{"formula": "Al", "sg": "Fm-3m", "case": "in biaxial tension in (111), equal strains in the plane, free along its normal", "xc": "DFT-PBEsol", "remark": "not checked against measurements", "ideal biaxial strength (first maximum of the true stress) [GPa]": 6.87, "engineering strain at the ideal biaxial strength [%]": 12}
{"formula": "Ga1 N1", "sg": "No. 186", "case": "wurtzite-type, equal biaxial tensile strain parallel to (112̄0), out-of-plane lattice parameter optimized", "xc": "RPBE", "remark": "not checked against measurements; in r2SCAN an instability sets in before the peak", "ideal biaxial strength (first maximum of the true stress) [GPa]": 27.1, "engineering strain at the ideal biaxial strength [%]": 14}
{"formula": "Rh", "sg": "No. 225", "case": "(110) equi-biaxial tensile straining with free Poisson relaxation perpendicular to the plane", "xc": "DFT (r2SCAN)", "remark": "not checked against measurements; run without spin, though a magnetic state lies lower at the highest stress; in r2SCAN an instability sets in before the peak", "ideal biaxial strength (first maximum of the true stress) [GPa]": 37.2, "engineering strain at the ideal biaxial strength [%]": 14, "ideal biaxial strength normalised to the biaxial modulus (σ_max/M)": 0.064}
{"formula": "LiNbO3", "sg": "R3c", "case": "LiNbO3-type structure, in biaxial tension in (10-10), equal strains in the plane, free along its normal", "xc": "DFT (r2SCAN)", "remark": "not checked against measurements", "ideal biaxial strength (first maximum of the true stress) [GPa]": 10.2, "engineering strain at the ideal biaxial strength [%]": 6.4, "ideal biaxial strength normalised to the biaxial modulus (σ_max/M)": 0.040}
{"formula": "AlN", "sg": "P63mc", "case": "wurtzite structure, in biaxial tension in (10-10), equal strains in the plane, free along its normal", "xc": "DFT-PBEsol", "remark": "not checked against measurements", "ideal biaxial strength (first maximum of the true stress) [GPa]": 38.0, "engineering strain at the ideal biaxial strength [%]": 16}
{"formula": "Mo1 Si2", "sg": "No. 139", "case": "C11b structure, equibiaxial tension in the (110) plane, out-of-plane stress relaxed", "xc": "DFT (r2SCAN)", "remark": "not checked against measurements; in r2SCAN an instability sets in before the peak", "ideal biaxial strength (first maximum of the true stress) [GPa]": 34.6, "engineering strain at the ideal biaxial strength [%]": 14, "ideal biaxial strength normalised to the biaxial modulus (σ_max/M)": 0.060}
{"formula": "As1 Ga1", "sg": "No. 216", "case": "(111) equi-biaxial tensile straining with free Poisson relaxation perpendicular to the plane", "xc": "DFT-PBEsol", "remark": "not checked against measurements", "ideal biaxial strength (first maximum of the true stress) [GPa]": 12.3, "engineering strain at the ideal biaxial strength [%]": 20}
{"formula": "Ru", "sg": "No. 194", "case": "(101̄0) equi-biaxial tensile straining with free Poisson relaxation perpendicular to the plane", "xc": "RPBE", "remark": "not checked against measurements; in r2SCAN an instability sets in before the peak", "ideal biaxial strength (first maximum of the true stress) [GPa]": 39.5, "engineering strain at the ideal biaxial strength [%]": 13.2}
{"formula": "C1 Si1", "sg": "No. 186", "case": "4H polytype, (0001) biaxial tension, equal in-plane strains, zero stress normal to the plane", "xc": "DFT (r2SCAN)", "remark": "not checked against measurements", "ideal biaxial strength (first maximum of the true stress) [GPa]": 48.7, "engineering strain at the ideal biaxial strength [%]": 20, "ideal biaxial strength normalised to the biaxial modulus (σ_max/M)": 0.078}
{"formula": "TaN", "sg": "P-6m2", "case": "WC-type structure, in biaxial tension in (11-20), equal strains in the plane, free along its normal", "xc": "DFT (r2SCAN)", "remark": "not checked against measurements", "ideal biaxial strength (first maximum of the true stress) [GPa]": 53.6, "engineering strain at the ideal biaxial strength [%]": 12, "ideal biaxial strength normalised to the biaxial modulus (σ_max/M)": 0.065}
{"formula": "In1 P1", "sg": "No. 216", "case": "(100) equi-biaxial tensile straining with free Poisson relaxation perpendicular to the plane", "xc": "DFT-PBEsol", "remark": "not checked against measurements", "ideal biaxial strength (first maximum of the true stress) [GPa]": 8.72, "engineering strain at the ideal biaxial strength [%]": 18}
{"formula": "N1 Ti1", "sg": "No. 225", "case": "(110) equi-biaxial tensile straining with free Poisson relaxation perpendicular to the plane", "xc": "DFT-PBEsol", "remark": "not checked against measurements; in r2SCAN an instability sets in before the peak", "ideal biaxial strength (first maximum of the true stress) [GPa]": 60.6, "engineering strain at the ideal biaxial strength [%]": 22}
{"formula": "CoSi2", "sg": "Fm-3m", "case": "fluorite-type structure, in biaxial tension in (100), equal strains in the plane, free along its normal", "xc": "DFT-PBEsol", "remark": "not checked against measurements; in r2SCAN an instability sets in before the peak", "ideal biaxial strength (first maximum of the true stress) [GPa]": 32.7, "engineering strain at the ideal biaxial strength [%]": 24}
{"formula": "Al1 Ni1", "sg": "No. 221", "case": "(100) equi-biaxial tensile straining with free Poisson relaxation perpendicular to the plane", "xc": "DFT (r2SCAN)", "remark": "not checked against measurements; in r2SCAN an instability sets in before the peak", "ideal biaxial strength (first maximum of the true stress) [GPa]": 30.8, "engineering strain at the ideal biaxial strength [%]": 24, "ideal biaxial strength normalised to the biaxial modulus (σ_max/M)": 0.160}